DFT results

| Formula | Symmetry | System | Method | Result |
|---|---|---|---|---|
| Mn2Ni | No. 129 | - | LDA | near-Fermi-level density of states (DOS, window half-width ≈ 0.2 eV) 1.486 states/eV per atom; maximum local spin moment 0.003 μB |
| PdTe2 (palladium ditelluride) | No. 164 | at 3 GPa | PBEsol | near-Fermi-level density of states (DOS, window half-width ≈ 0.2 eV) 0.484 states/eV per atom |
| InCuOTe | No. 25 | - | MS2 | near-Fermi-level density of states (DOS, window half-width ≈ 0.2 eV) 0.298 states/eV per atom; mean magnitude of the group velocity on the Fermi surface 4.407 10⁵ m/s |
| MnSi2 | I4/mcm | - | revTPSS | near-Fermi-level density of states (DOS, window half-width ≈ 0.2 eV) 0.566 states/eV per atom |